- hydroxylated α-cristobalite SiO$_2$(101) (single silanols, 4.9 OH/nm²), reaction O-GaMe2* + iPrOH → O-GaMe(OiPr)* + CH4 (co-reactant's ligand exchange; following O-H* + GaMe3 → O-GaMe2* + CH4; the grafted Ga is bonded to one O and one OH of the surface), in-plane supercell area of 1.63 nm²: HSE06-D3(BJ)//r2SCAN+rVV10 (remark: r2SCAN+rVV10 missed its lab check on barriers) E$_{act}$ (adsorbed reactants → TS) 1.26 eV, transition state energy E$_{TS}$ referenced to the non-interacting reactants 0.24 eV, E(TS) − E(adsorbed products) 1.14 eV
- Si(100)-(2×1), with one H on each dimer atom, etch step I2(g) → I (held as an anion, near the surface but with no covalent bond to it) + I (on a further Si), with the surface's Si-Si parted, and Si-H formed (the first reaction of I2 near the Si-Si back bond of (*Si)SiI3; once the site has reacted with 2 HI), 1.18 nm² cell: HSE06-D3(BJ)//r2SCAN+rVV10 (remark: r2SCAN+rVV10 missed its lab check on barriers; another bond may react more easily; the saddle covers only part of the step) E$_{act}$ (adsorbed reactants → TS) 1.14 eV, transition state energy E$_{TS}$ referenced to the free reactants 0.47 eV, reverse activation energy 0.67 eV, effective activation energy E$_a$,eff (greatest rise from any state to any later state) 1.14 eV
- Cl-covered monoclinic HfO$_2$($\bar{1}$11), 9.2 Cl atoms/nm², ligand transfer Cl* + Ga(CH3)3 → CH3* + GaCl(CH3)2, which hands CH3 to a top Hf atom (originally bonded to 4 O and 3 Cl), surface area of 1.31 nm² per cell: HSE06-D3(BJ)//r2SCAN+rVV10 (remark: r2SCAN+rVV10 missed its lab check on barriers; a lower path may exist; includes the strain of a crowded layer; the saddle may be that of another motion) E(TS) − E(adsorbed state) 1.48 eV, apparent activation barrier relative to the separated reactants 0.87 eV, overall barrier including desorption (largest rise from any state to a later one) 1.48 eV
- F/NH-terminated β-Si$_3$N$_4$(0001) (6.0 F/nm², 6.0 NH/nm²), ligand transfer F* + Ga(NMe2)3 → NMe2* + GaF(NMe2)2, which hands NMe2 to a top Si atom (originally bonded to 3 N and 1 F), surface area of 1.50 nm² per cell: RPBE//r2SCAN+rVV10 (remark: r2SCAN+rVV10 missed its lab check on barriers) E(TS) − E(adsorbed state) 2.02 eV, apparent activation barrier relative to the separated reactants 2.52 eV, reverse reaction barrier with the products still adsorbed 1.47 eV, overall barrier including desorption (largest rise from any state to a later one) 2.52 eV